Simulation summary

Task: estimate the r²SCAN+rVV10 result for 1T-PtTe2(0001) grown on trigonal MgAl2C2(0001) (remark: this method failed a lab check: work of separation).
Answer: ideal work of separation 0.54 J/m^2

Q: What does r²SCAN+rVV10 give for Os(0001) deposited on HfO2(111) (baddeleyite type) (remark: this method failed a lab check: a work of adhesion's change between two substrates)?
A: The ideal work of separation is 1.55 J/m^2, the adhesion energy Wad (capped at twice the metal's surface energy) is 1.55 J/m^2 and the contact angle θ is 125 deg.